| formula | system | theory | remark | result |
|---|---|---|---|---|
| amorphous InGaZnO4 of low density (5.24 g/cm³) | O atom (bonded to 3 In and 1 Zn at 2.10 to 2.29 Å), defect-free, quenched sample 3 | LAK on r2SCAN geometries | such values missed their lab check; a learned potential made the glass | NQCC C_Q for ¹⁷O 0.99 MHz |
| amorphous oxide with a metal composition of In:Ga:Zn = 3:1:2 | O atom (bonded to 4 In at 2.11 to 2.28 Å), defect-free, quenched sample 5 | r²SCAN | such values missed their lab check; a learned potential made the glass | NQCC C_Q for ¹⁷O -0.63 MHz; electric field gradient asymmetry parameter 0.78 |
| glassy In$_2$O$_3$ | O atom (bonded to 4 In; 3.14 Å from the defect) at an O vacancy (charge +2; the missing O was bonded to 4 In; nearest metals In at 2.2 Å, In at 2.4 Å, In at 2.4 Å, In at 2.7 Å and In at 4.0 Å) | LAK on r2SCAN geometries | such values missed their lab check; a learned potential made the glass | NQCC C_Q for ¹⁷O 1.51 MHz |
| amorphous In-Ga-Zn oxide (In:Ga:Zn = 1:3:2) | O atom (bonded to 2 In and 1 Ga; 3.38 Å from the defect) at interstitial H (charge -1; as a hydroxyl; nearest metals Ga at 2.4 Å, In at 2.7 Å, In at 2.8 Å, Ga at 3.1 Å and Zn at 3.4 Å) | HSE06 on r2SCAN geometries | such values missed their lab check; a learned potential made the glass; metals trap two of the electrons, and in HSE06 such forms are almost never as stable as charge +1 | NQCC C_Q for ¹⁷O 4.60 MHz |
| amorphous oxide with a metal composition of In:Ga:Zn = 1:1:2 | O atom (bonded to 2 In, 1 Ga and 1 Zn; 3.33 Å from the defect) at an O vacancy (charge 0; the missing O was bonded to 2 In and 2 Zn; nearest metals Zn at 1.7 Å, In at 1.8 Å, In at 2.5 Å, Zn at 2.6 Å and Zn at 3.5 Å) | HSE06 on r2SCAN geometries | such values missed their lab check; a learned potential made the glass | NQCC C_Q for ¹⁷O 5.02 MHz |
| amorphous oxide with a metal composition of In:Ga:Zn = 2:1:2 | O atom (bonded to 1 In and 3 Zn at 1.92 to 2.12 Å), defect-free, quenched sample 2 | HSE06 on r2SCAN geometries | such values missed their lab check; a learned potential made the glass | NQCC C_Q for ¹⁷O 1.84 MHz |
| amorphous oxide with a metal composition of In:Ga:Zn = 2:2:1 | O atom (bonded to 1 In and 2 Ga; 3.80 Å from the defect) at interstitial H (charge +1; as a hydroxyl; nearest metals Zn at 2.4 Å, Zn at 2.6 Å, In at 2.7 Å, In at 2.7 Å and In at 2.8 Å) | r²SCAN | such values missed their lab check; a learned potential made the glass | NQCC C_Q for ¹⁷O 5.17 MHz; electric field gradient asymmetry parameter 0.17 |
| amorphous ternary oxide containing indium and gallium in a mole ratio of 3 to 1 | O atom (bonded to 3 In; 2.71 Å from the defect) at an O vacancy (charge 0; the missing O was bonded to 4 In; nearest metals In at 1.9 Å, In at 2.1 Å, In at 2.3 Å, In at 3.0 Å and Ga at 3.2 Å) | r²SCAN | such values missed their lab check; a learned potential made the glass; it may ionize in a larger cell | NQCC C_Q for ¹⁷O 4.71 MHz; electric field gradient asymmetry parameter 0.56 |